Calculated properties

tetragonal Hf4RhIn (1 1 0) [P4/mmm, tetragonal], 4.6 Å thick layer; r²SCAN; near-Fermi-level density of states (DOS, window half-width ≈ 0.2 eV): 0.963 states/eV per atom
rhombohedral V4Mo3 [R-3m, rhombohedral], neutral vanadium vacancy (Vac_V) (site 2 of 2), in the vanadium-rich limit, using a cell of 28 atoms; PET-MAD-S 1.6 (machine-learned potential); ΔE_f: 4.0 eV
monoclinic BaCa2Mg [C2/m, monoclinic]; HSEsol; near-Fermi-level density of states (DOS, window half-width ≈ 0.4 eV): 0.904 states/eV per atom
Ag2CuAlSn [Fmm2]; LDA (remark: doubtful: it includes the strain energy of another functional's geometry); E_f: 0.2 eV atom⁻¹
Ti3RhCo5Ir3 [P2/m]; HSE12s; near-Fermi-level density of states (DOS, window half-width ≈ 0.4 eV): 0.506 states/eV per atom
Zn2SiO4-V [Imma], Ni substituting for Si, 1 in 4; r²SCAN; calculated largest eigenvalue gap in the neighborhood of the Fermi level: 1.419 eV; calculated ε(lowest unoccupied) − ε(highest occupied): 0.000 eV [experiment: undoped Zn2SiO4 (willemite, R-3): band gap = 5.4 eV]
triclinic CoBiAsO5 [P-1, triclinic], neutral antisite cobalt on the arsenic sublattice (CoAs), 32-atom simulation cell; r²SCAN; average outward displacement of the defect's nearest neighbors: 0.139 Å; displacement d_max of the most displaced host atom: 0.198 Å
Na2CdTiO4 [I-4], Pb substituting for Na (site 2 of 2), 10% Pb; PBEsol (remark: doubtful); cell spin magnetic moment: 0.408 μ_B; highest spin moment of any atom: 0.046 μ_B